Computed values

a-SiO2 with a surface OH coverage of 4.1 per nm², reaction O-H* + MoO2Br2 → O-MoOBr2(OH)*, surface cell area 1.45 nm²
functional: HSE06-D3(BJ)//r2SCAN+rVV10
remark: r2SCAN+rVV10 missed its lab check on barriers; one patch of a glass that a learned potential made; the slab has a lower form
activation barrier from the adsorbed state: 0.89 eV
ΔETS (vs. separated reactants): -0.25 eV